Simulation summary

cubic yttrium oxide, complex formed by a fluorine-on-oxygen substitution and a nitrogen-on-oxygen substitution, charge 0, atom: Y with 1 N at 2.20 Å, 4 O at 2.20 to 2.38 Å and 1 F at 2.52 Å, 2.2 Å from the defect | r2SCAN ΔSCF (remark: such values missed their lab check, which had only other elements) | core-level Y 3d binding-energy shift (relative to the same site in the perfect crystal): -0.39 eV | core-level Y 3d binding-energy shift (relative to the mean over Y's sites in the perfect crystal): -0.41 eV | initial-state part of the Y 3d shift (relative to the same site in the perfect crystal): -0.19 eV | final-state (screening) part of the Y 3d shift (relative to the same site in the perfect crystal): -0.20 eV